Calculated properties

## monoclinic SnKFI2 (P2_1/m, No. 11), +1.5% biaxial strain in the (001) plane
LDA results
strain energy: 1.239 meV atom⁻¹
average in-plane stress (tensile positive): 0.415 GPa

## monoclinic Sn3Ca2O8 (C2/m, No. 12), -1% uniaxial strain along [010]
r2SCAN results
strain energy: 0.795 meV atom⁻¹
uniaxial tensile stress (negative in compression): -1.848 GPa

## γ''-Ni3Nb (I4/mmm, No. 139), -0.5% uniaxial strain along [110]
PET-OMat-S (machine-learned potential) results
strain energy: 0.240 meV atom⁻¹
uniaxial tensile stress (negative in compression): -1.251 GPa

## ilmenite-type ZnTiO3 (R-3), +2.4% biaxial strain in the (0001) plane
rigid-ion Morse (force field) results
strain energy: 14.79 meV atom⁻¹
average in-plane stress (tensile positive): 9.208 GPa

## scheelite VScO4, -1.5% biaxial strain in the (001) plane
r2SCAN results
strain energy: 5.425 meV atom⁻¹
average in-plane stress (tensile positive): -5.674 GPa

## rhombohedral Al2PAs (R3m, No. 160), +0.75% biaxial strain in the (0001) plane
r2SCAN results
strain energy: 1.402 meV atom⁻¹
average in-plane stress (tensile positive): 1.377 GPa

## CsErS2 (R-3m), -1.2% biaxial strain in the (0001) plane
PET-OMat-S (machine-learned potential) results
strain energy: 2.361 meV atom⁻¹
average in-plane stress (tensile positive): -1.110 GPa

## AgSc2AsSe2 (I-4m2), +2% uniaxial strain along [100]
revTPSS results
strain energy: 0.665 meV atom⁻¹
uniaxial tensile stress (negative in compression): 0.346 GPa

## monoclinic Zn2Mg2S3Se (Pm, No. 6), +0.8% uniaxial strain along [010]
r²SCAN-L results
strain energy: 0.153 meV atom⁻¹
uniaxial tensile stress (negative in compression): 0.511 GPa

## monoclinic CaClI (C2/m, No. 12), +3% uniaxial strain along [001]
PBEsol+D3 results
strain energy: 2.365 meV atom⁻¹
uniaxial tensile stress (negative in compression): 0.808 GPa

## triclinic AlInCdSe3Te (P1, No. 1), +2.4% uniaxial strain along [100]
r2SCAN results
strain energy: 1.491 meV atom⁻¹
uniaxial tensile stress (negative in compression): 0.701 GPa

## orthorhombic AlGaAsSb (Pmm2, No. 25), -2.4% biaxial strain in the (001) plane, other dimensions held
rSCAN results
strain energy: 14.29 meV atom⁻¹
average in-plane stress (tensile positive): -3.765 GPa

## tetragonal GaB2N2P (I-4m2, No. 119), -1.2% biaxial strain in the (001) plane
PBEsol results
strain energy: 3.544 meV atom⁻¹
average in-plane stress (tensile positive): -5.011 GPa

## tetragonal MoB (I4_1/amd, No. 141), +1.6% biaxial strain in the (100) plane
MACE-MPA-0 (machine-learned potential) results
strain energy: 10.46 meV atom⁻¹
average in-plane stress (tensile positive): 9.895 GPa

## TeSe2 (C2), -0.75% biaxial strain in the (010) plane
r²SCAN+D3(BJ) results
strain energy: 0.605 meV atom⁻¹
average in-plane stress (tensile positive): -0.442 GPa

## orthorhombic SiS (Cmc2_1, No. 36), +1% biaxial strain in the (010) plane
LDA results
strain energy: 1.614 meV atom⁻¹
average in-plane stress (tensile positive): 1.266 GPa

## hexagonal ZnTi2N (P6_3/mmc, No. 194), +2.4% uniaxial strain along [1-100], other dimensions held
MACE-MPA-0 (machine-learned potential) results
strain energy: 5.811 meV atom⁻¹
uniaxial tensile stress (negative in compression): 5.709 GPa

## tetragonal AgPdY2 (P4/mmm, No. 123), -2% biaxial strain in the (110) plane
HSE06 results
strain energy: 8.200 meV atom⁻¹
average in-plane stress (tensile positive): -2.775 GPa

## monoclinic SnSi3Ge6 (Cm, No. 8), +3.38% shear strain between [010] and [100]
SevenNet-0 (machine-learned potential) results
strain energy: 1.649 meV atom⁻¹
shear component of the stress tensor: 0.660 GPa

## In3Ga4P6As (R3m), +3% biaxial strain in the (0001) plane, other dimensions held
PBEsol results
strain energy: 20.84 meV atom⁻¹
average in-plane stress (tensile positive): 4.576 GPa

## WMo3Te8 (Imm2), -1.5% biaxial strain in the (010) plane
rVV10 results
strain energy: 5.259 meV atom⁻¹
average in-plane stress (tensile positive): -2.149 GPa

## SrNbNO2 (I4cm), -1% uniaxial strain along [110]
PBEsol results
strain energy: 1.050 meV atom⁻¹
uniaxial tensile stress (negative in compression): -2.574 GPa

## LiNbO3-type TiMgO3 (R3c, No. 161), +2% biaxial strain in the (10-10) plane, other dimensions held
MACE-MPA-0 (machine-learned potential) results
strain energy: 8.948 meV atom⁻¹
average in-plane stress (tensile positive): 6.454 GPa

## rhombohedral PtSnTiS6 (R3, No. 146), +1.2% biaxial strain in the (0001) plane
r²SCAN+D3(BJ) results
remark: doubtful: the cells may differ in a second way, such as a distortion that only some of them made, so their differences needn't come from the stated change
strain energy: 3.262 meV atom⁻¹

## Mg2PN3 (Cmc21), +2% biaxial strain in the (100) plane
PET-OMat-S (machine-learned potential) results
strain energy: 7.382 meV atom⁻¹
average in-plane stress (tensile positive): 5.359 GPa

## antiperovskite SnCa3O (Pm-3m, No. 221), -0.75% biaxial strain in the (111) plane
rev-vdW-DF2 results
strain energy: 1.140 meV atom⁻¹
average in-plane stress (tensile positive): -1.099 GPa

## trigonal Cu2NaKSe2 (P-3m1, No. 164), -3% biaxial strain in the (0001) plane
PET-OMAD-S+D3(BJ) (machine-learned potential) results
strain energy: 21.23 meV atom⁻¹
average in-plane stress (tensile positive): -6.002 GPa

## tetragonal La2SrS2F4 (I4/mmm, No. 139), -0.5% biaxial strain in the (001) plane
r2SCAN results
strain energy: 0.430 meV atom⁻¹
average in-plane stress (tensile positive): -0.772 GPa

## monoclinic Mg3Te2S (Cc, No. 9), +1.5% biaxial strain in the (001) plane
LDA results
strain energy: 3.016 meV atom⁻¹
average in-plane stress (tensile positive): 1.131 GPa

## Al2NP (P3m1), -1% biaxial strain in the (0001) plane
BLYP results
strain energy: 2.295 meV atom⁻¹
average in-plane stress (tensile positive): -2.065 GPa

## rhombohedral AlScN2 (R3m, No. 160), -3% biaxial strain in the (11-20) plane, other dimensions held
CHGNet 0.3.0 (machine-learned potential) results
strain energy: 24.26 meV atom⁻¹
average in-plane stress (tensile positive): -11.44 GPa

## ringwoodite (Mg2SiO4), +1% biaxial strain in the (110) plane
SCAN+rVV10 results
strain energy: 2.317 meV atom⁻¹
average in-plane stress (tensile positive): 4.253 GPa